Computed values

NiRhP [P31m], Se_{P} defect (3-fold site), 1 in 9
functional: PBEsol
substitution energy E_sub: 1.51 eV

rhombohedral beta-CuCNS, Ge_{Cu} defect, 1 in 16
functional: LDA
remark: doubtful: it includes the strain energy of another functional's geometry
substitution energy E_sub: 2.90 eV

Pt3SnSe8 [P-3m1], Nb_{Pt} defect (site 1 of 2), 1 in 9
functional: rVV10
substitution energy E_sub: -0.29 eV

CaAu4P2 [P42/mnm]
functional: HSE06
calculated VBM–CBM gap: 0.00 eV

gamma-H4NBr [P4/nmm], sheet, 1 layer
functional: r2SCAN+D3(BJ)
E_vac − E_VBM: 7.39 eV

SrNiGeN [P4/nmm]
functional: PET-OMat-S (machine-learned potential)
elastic modulus C44: 41.53 GPa
Poisson's ratio (Hill): 0.302
longitudinal sound velocity vl (polycrystalline): 5.087 km s⁻¹
polycrystalline transverse sound velocity: 2.709 km s⁻¹
Debye characteristic temperature from elastic data: 352.5 K

MnAgIn2Se3S [Cm]
functional: r2SCAN
remark: doubtful: it includes the strain energy of another functional's geometry
E_form: -0.58 eV per atom

La2MgCa [P4mm], Ca_{Mg}⁰ defect, 32-atom cell
functional: HSE06
electronic density of states near the Fermi level (within about 0.4 eV): 0.940 states/eV per atom

Se2S [P1], Se_{S}⁰ defect (site 1 of 2), 36-atom cell, S-rich
functional: rev-vdW-DF2
E_f: 0.07 eV

Hf5S7Se3 [Cm], 2D sheet, 1 layer
functional: rVV10
E_vac − E_VBM: 6.09 eV

RhNiF6 [R-3], Cu_{Ni} defect, 1 in 4
functional: PBEsol
substitution energy E_sub: 0.52 eV

AlGa5N5As [P3m1]
functional: r2SCAN
unit-cell edge length a: 3.282 angstrom
unit cell dimension c: 16.51 angstrom